DFT results

r2SCAN+rVV10 predicts that LaIn4 [Cmmm] has a formation enthalpy of -0.47 eV per atom.
r²SCAN gives Zr8TiNb7C16 [P-1] a mass density of 6.99 g/cm³, an energy relative to competing phases of 6 meV atom⁻¹, an E_coh of 7.64 eV per atom and a DOS at the Fermi level of 0.29 per eV per atom.
r²SCAN predicts that Ca2Pd10H [Cmm2] has a formation enthalpy of -0.35 eV per atom.
r²SCAN gives ZnSnSbP [Cc] a formation enthalpy of -0.17 eV per atom.
a search for surface states (r2SCAN) predicts that indium sesquioxide [Pnma] (remark: the crystal distorts in a learned potential) has a computed extent of unoccupied surface states into the band gap of 0.00 eV, a computed energy by which filled surface states extend into the bandgap of 0.00 eV and a computed energy range of the band gap covered by surface states of 0.00 eV.
the study of a defect (r2SCAN+rVV10, along one configuration coordinate) predicts that a Ge substitutional on As (GeAs) in Sb3AsS6 [Pmc21] has a total Huang-Rhys (HR) factor of the defect centre of 111.6 and a room-temperature linewidth of the acceptor emission band of 0.487 eV.
r²SCAN predicts that ThPdSi [P63mc] has a mass density of 9.54 g/cm³, an energy relative to competing phases of -36 meV atom⁻¹, an E_coh of 5.89 eV per atom and a DOS at the Fermi level of 0.31 per eV per atom.
HSE06 gives Bi3InTa4O16 [P2] a computed lowest direct bandgap of 4.22 eV.